formula & space group & case & method & remark & result \\
\hline
InGaZnO$_{4}$ in the amorphous phase & - & In atom (bonded to 4 O; to 5 O without the defect; 2.41 Å from the defect) at an O vacancy (charge +2; the missing O was bonded to 3 In; nearest metals In at 2.1 Å, In at 2.2 Å, In at 2.4 Å, Ga at 3.2 Å and In at 3.3 Å) & HSE06 on r2SCAN geometries & such values missed their lab check, which had only other elements; a learned potential made the glass & indium-115 quadrupolar coupling C_Q 100 MHz \\
gaseous Sn(SiH3) & - & name: (silyl)tin & binary-encounter-Bethe (BEB) theory on G0W0 levels//ωB97X-D3(BJ) & not checked against measurements & E(σ$_{max}$) for electron-impact ionization 48 eV \\
the gas-phase dissociation SbMe2(tBu) → SbMe2 + tBu & - & - & PBE0-D3(BJ)//ωB97X-D3(BJ) & not checked against measurements & dissociation energy at 0 K 2.03 eV \\
CH$_{3}$CH$_{2}$CH$_{2}$CH$_{2}$* → CH$_{3}$CH$_{2}$CHCH$_{2}$* + H* on Rh(100) & - & - & rev-vdW-DF2 & not checked against measurements & surface reaction energy ΔE, each adsorbate in its own cell -0.46 eV \\
bare Ru(0001) surface & - & band of the rock of CH3 bonded to C (mixed with the skeletal bend at C bonded to two C and O; the higher in wavenumber of 2 such; 8 modes per cell) at the reacting site after the step Cu(acac)2 → Cu(acac)* + acac*, cell covering 1.0 square nanometres & r2SCAN+rVV10 & not checked against measurements; the product may have lower forms & integrated IR absorption intensity per cell, polarised along the surface normal 17 km/mol \\
regular Si-N bond near the Si$_{3}$N$_{4}$/Si(001) interface & - & 1.7 Å into the amorphous Si3N4 from interface 2, total charge 0, reaction: among the atoms of Si-N + H2, a step that breaks H-H and forms Si-H and N-H & r2SCAN + transition-state theory with a kT/h prefactor & one path at one site in one model; a more direct path may be much lower; not checked against measurements & log10 k$_{f}$ (k$_{f}$ in s⁻¹, ZPE-corrected) at 125 °C -17.9; log10 k$_{f}$ (k$_{f}$ in s⁻¹, ZPE-corrected) at 400 °C -5.1; log10 of the ZPE-corrected reverse rate constant in s⁻¹ at 125 °C -0.1; log10 of the ZPE-corrected reverse rate constant in s⁻¹ at 400 °C 5.5 \\
a-In-Ga-O (cation ratio In:Ga = 1:1) & - & O atom (of a hydroxyl; neighbours Ga at 1.98 Å (which has 5 O), In at 2.03 Å (4 O); H at 0.990 Å; 0.99 Å from the defect) at interstitial H (charge +1; as a hydroxyl; nearest metals In at 2.4 Å, Ga at 2.4 Å, Ga at 2.5 Å, In at 2.6 Å and In at 3.8 Å) & r2SCAN ΔSCF & a learned potential made the glass; without the cell's charged background, about 0.2 eV higher per unit of positive charge & XPS chemical shift ΔE$_{b}$ of the O 1s level relative to its mean in the defect-free film 1.60 eV \\
α-Al2O3 & R-3c & interstitial Cu, charge +2, 1 unpaired electron, no free-carrier scattering, averaged over directions & r2SCAN + T-matrix and Boltzmann transport & this method missed its lab check on dopants that give free carriers; the defect's scattering is probably a little low; leaves out scattering by the defect's spin or reorientation & lattice thermal conductivity at 300 K for a defect concentration of 1 × 10¹⁷ cm⁻³ 39.5 W/m·K; 300 K lattice thermal conductivity at a defect density of 1E18 cm-3 39.1 W/m·K; κ$_{L}$ at 300 K with 1 × 10¹⁹ defects/cm³ 36.0 W/m·K; lattice thermal conductivity κ$_{L}$ (300 K, 1e20 defects/cm³) 23.6 W/m·K; phonon heat conductivity for 1 × 10²¹ defects per cubic centimeter at 300 K 9.08 W/m·K \\
amorphous In-Ga oxide (In:Ga = 2:1) & - & O atom (bonded to 2 In and 1 Ga; 3.30 Å from the defect) at interstitial H (charge +1; as a hydroxyl; nearest metals Ga at 2.4 Å, In at 2.6 Å, Ga at 2.8 Å, Ga at 2.9 Å and In at 3.0 Å) & r2SCAN meta-GGA & not checked against measurements; a learned potential made the glass; without the cell's charged background, about 0.2 eV higher per unit of positive charge; with the core hole its sign may differ & O 1s binding energy shift in the initial-state approximation, relative to the O mean in the pristine film 0.09 eV; O 1s binding energy shift in the initial-state approximation, relative to the same atom without the defect 0.36 eV \\
amorphous InGaZnO_x (In/Ga/Zn molar ratio 1/2/1) & - & In atom (bonded to 4 O; to 5 O without the defect; 3.11 Å from the defect) at interstitial H (charge -1; as a hydroxyl; nearest metals Ga at 2.4 Å, Ga at 2.5 Å, In at 3.1 Å, Ga at 3.3 Å and Ga at 3.3 Å) & r2SCAN meta-GGA & such values missed their lab check, which had only other elements; a learned potential made the glass; metals trap two of the electrons, and in HSE06 such forms are almost never as stable as charge +1; includes a lasting rearrangement of the glass & indium-115 quadrupolar coupling C_Q 347 MHz; EFG asymmetry parameter η 0.31 \\
amorphous In-Ga-Zn oxide (In:Ga:Zn = 10:1:1) & - & In atom (bonded to 5 O; 3.66 Å from the defect) at an O vacancy (charge +2; the missing O was bonded to 2 In and 1 Zn; nearest metals In at 2.4 Å, Zn at 2.5 Å, In at 2.6 Å, In at 3.3 Å and In at 3.6 Å) & HSE06 on r2SCAN geometries & such values missed their lab check, which had only other elements; a learned potential made the glass; the structure isn't a minimum in HSE06; includes a lasting rearrangement of the glass & indium-115 quadrupolar coupling C_Q 103 MHz \\
a shorted capacitor of polar (Pca21) ZrO2 (001) between W(110) electrodes & - & 8 cation planes thick, bcc W strained to fit the film, abrupt single-domain model, polarization counted from cubic fluorite, with 1/2 O removed and 1/2 F added for each outermost cation at its top interface, polarized toward the top interface & LDA on r2SCAN+rVV10 geometries & not checked against measurements & top-interface n-type SBH change from its stoichiometric value -0.37 eV \\
reaction Si2H6* → 2 SiH3* on Si-terminated IrSi(011) (axes b < a < c) precovered with 7.6 Si per nm² & - & 1.57 nm² of surface per periodic cell & rev-vdW-DF2 & not checked against measurements & surface reaction energy ΔE, each adsorbate in its own cell -1.05 eV \\
amorphous InGaZnO_x (In/Ga/Zn molar ratio 1/1/4) & - & Zn atom (bonded to 5 O at 1.92 to 2.39 Å), pristine, quenched model 5 & r2SCAN meta-GGA & such values missed their lab check; a learned potential made the glass & C_Q(⁶⁷Zn) -26.9 MHz; EFG asymmetry parameter η 0.13 \\
zincite (ZnO) & - & Au$_{i}$, lowest-energy state along the hop path & r2SCAN meta-GGA & a rival form or path lies close; not checked against measurements & ΔV$_{rel}$ (q = +1, E$_{F}$ = E$_{V}$) 22.2 Å^3; Ω$_{rel}$ for q = +1 with E$_{F}$ at the conduction-band minimum 23.9 Å^3 \\
O dangling bond (backed by one Ge) with added H near the interface of GeO2 on Ge(110) & - & 1.6 angstroms inside the GeO$_{2}$ (amorphous) from interface 1 & HSE06 hybrid DFT & one site in one model; the defect moves or rebonds away from this site; its rebonding leaves an atom further out short of a bond; a lower structure may be missing; not checked against measurements & passivation energy relative to H$_{2}$ molecules (negative if exothermic) with the Fermi level at Ge midgap -1.51 eV \\
Cu & Fm-3m & Mn-P complex formed by replacing two Cu atoms with one Mn and one P, periodic simulation cell of 108 sites & PBEsol on rescaled r2SCAN geometries & not checked against measurements; only an order of magnitude, with no vibrational entropy & equilibrium log₁₀[c$_{pair}$/(c$_{1}$ c$_{2}$)] in dilute solution at 100 °C (c$_{1}$ and c$_{2}$ for unpaired atoms, all concentrations per host atom) 2.7; equilibrium log₁₀[c$_{pair}$/(c$_{1}$ c$_{2}$)] in dilute solution at 400 °C (c$_{1}$ and c$_{2}$ for unpaired atoms, all concentrations per host atom) 2.1 \\
CH$_{3}$C(O)CHC(CH$_{2}$)O* → CH$_{3}$CCHC(CH$_{2}$)O* + O* on Al/Cu-terminated η2-CuAl(001) (axes b < c < a) & - & - & harmonic transition-state theory on optB88-vdW//rev-vdW-DF2 & the same calculation in rev-vdW-DF2 missed its lab check on barriers & log10(k$_{f}$/s⁻¹) at 200 °C -1.3; log10(k$_{f}$/s⁻¹) at 300 °C 1.0; log10(k$_{f}$/s⁻¹) at 400 °C 2.6; log10 k$_{b}$ (s⁻¹ per site, unit coverages) at 300 °C -2.1 \\
hydroxylated anatase TiO$_{2}$(001) at a terminal OH coverage of 4.7 nm⁻² & - & surface O atom (bonded to H and 2 Ti; donating an H bond to O; 1.2 Å below the adsorbate-free surface's top heavy atom; one of 2 alike) beside the adsorbed product of the step O-H* + Zr(NMe2)4 → O-Zr(NMe2)3* + HNMe2, coverage = 0.78/nm2 & r2SCAN+rVV10 & the real surface's full reconstruction is left out; the product may have lower forms & oxygen–hydrogen bond length 0.97 Å; minimum O–Ti bond length 1.91 Å; longest O–Ti bond 2.36 Å; H-bond distance between its own H and the accepting O atom 1.84 Å \\
interstitial carbon near the 4H-SiC(1-100)/SiO$_{2}$ interface & - & 2.4 Å into 4H-SiC from interface 1, bonded to 1 C + 2 Si at charge +2 and to 1 C + 3 Si at charge -2 & HISS & one site in one model; the defect moves or rebonds away from this site; its depth differs with its charge; the same calculation in HSE06 missed its lab check & E$_{t}$ − E$_{v}$ (+1/0), 4H-SiC 1.76 eV; E$_{t}$ − E$_{v}$ (0/-1), 4H-SiC 2.83 eV \\
Ta2N & P-31m & V migration by the interstitial mechanism & r2SCAN meta-GGA & - & Bader charge on V at the saddle point 0.06 e; transition-state vanadium magnetic moment 0 μ_B; relaxation volume at the saddle point 16.0 Å^3; shortest V–N separation in the transition-state geometry 2.16 Å; shortest V–Ta separation in the transition-state geometry 2.21 Å \\
oxygen-vacancy–hydrogen complex near the interface of SiO$_{2}$-capped polar GaN & - & depth 1.4 Å in a-SiO$_{2}$ from interface 2 with the N face (000-1) of GaN & r2SCAN meta-GGA & one site in one model; the passivant doesn't stay bonded at the defect; not checked against measurements & hydrogen binding energy (positive when bound, relative to the free atom) for a charge-conserving reaction at q = +1 3.84 eV; H binding energy E$_{b}$ (free-atom reference, positive if bound, E$_{F}$ at the GaN CBM) 2.20 eV \\
bare GaAs(110) surface & - & Pt atom (bonded to 4 C, and to As of the surface) of intact adsorbed Pt(MeCp)Me3, coverage = 0.74/nm2 & r2SCAN+rVV10 & partly dissociated, with a bond stretched by over 18% & minimum Pt–C bond length 2.03 Å; longest Pt–C bond 2.29 Å; d(Pt–As_surf) 2.56 Å; vertical offset Δz from the highest non-H atom of the pre-adsorption surface 2.2 Å \\
Ta$_{2}$C & P-3m1 & vacancy-mediated migration of Hf, replacing tantalum, with a tantalum-site vacancy as its partner & r2SCAN meta-GGA & not checked against measurements & E$_{b}$(solute–vacancy), with E$_{b}$ > 0 for attraction 0.15 eV \\